Calculated properties

| Formula | Space group | System | Method | Work function φ [eV] |
|---|---|---|---|---|
| GeRu5Sc6(001) surface | Immm | 20.2 Å film | r²SCAN | 4.04 |
| GaLa3Si(010) surface | P2_1/m | 9.7 Å film | HSE06 | 3.15 |
| BiPd5Se2 | I4/mmm | 2D sheet, 2 layers | HSE06+D3(BJ) | 4.94 |
| AgCa2GaN(001) surface | P2_1/m | 14.7 Å film | PBEsol | 2.50 |
| PtTa5W4(110) surface | P4/mmm | 9.1 Å film | r²SCAN | 4.77 |
| AlMo | - | thin (100)-oriented layer, about 8 Å thick, with Ti for the outermost Al | PBEsol | 4.15 |
| AlBaCu2(10-10) surface | R-3m | 6.2 Å film | HSEsol | 3.01 |
| MnTi2V2(110) surface | I4/mmm | 4.3 Å film | PBEsol | 4.41 |